Calculated properties

[HSE06 hybrid DFT] near-interface Al_Ga with added F in a-SiO₂/a-InGaZnO₄ (model 2), a-InGaZnO₄ side of interface 1, d = 6.4 Å (remark: one site in one model; the glass itself may hold the carrier; includes a wider rearrangement of the stack; an unsure charge correction; its depth differs with its charge; this method missed its lab check): +3/+2 trap level above the valence band edge of amorphous InGaZnO₄ = 0.25 eV